Computed values

With DFT (r2SCAN), we obtain for MgAgAs-type LuPtSb (600 K) a 50% quantile of the κL-weighted phonon frequency distribution of 54 cm⁻¹ and a 90% quantile of the κL-weighted phonon frequency distribution of 125 cm⁻¹. With DFT (r2SCAN), we obtain for stannite Cu2HgGeS4 [I-42m] an ε_inf of 10.5, an ionic part of the relative permittivity of 4.82, a refraction index of 3.25, a double refraction of 0.063, a R (below Eg) of 0.280 and an electronic part of the polarisability (αel) of 28.9 Å³ per formula unit.